Calculated properties

compound; space group; functional; permittivity at 633 nm (ε1); permittivity at 633 nm (ε2)
La2NiSnN; P2_1/m, no. 11; r2SCAN; 4.2; 13
Ca3YB24; Cmmm; r2SCAN; 7.1; 0.45
Mg2Rh5GeSi2; P4/mbm, no. 127; r2SCAN; -0.05; 16
CaPd2Al2; I4/mmm, no. 139; r2SCAN; -14; 8.4
ScCuSi; Pnma, no. 62; r2SCAN; 3.6; 20
BaSrSn6; R-3m, no. 166; r2SCAN; -9.4; 25
BaCu5Au7; Imm2, no. 44; r2SCAN; -9.1; 13
Sr2PdAu3Al4; P-4m2, no. 115; r2SCAN; -9.8; 15
Au3Sb; Pnma, no. 62; r2SCAN; -18; 24
Ba2GeBi5; I4mm, no. 107; r2SCAN+rVV10; -3.6; 23
Sc4IrPd2Zn; R-3m; r2SCAN; -2.0; 9.9
Zr2Zn2GaAl; P-6m2, no. 187; r2SCAN; 4.1; 20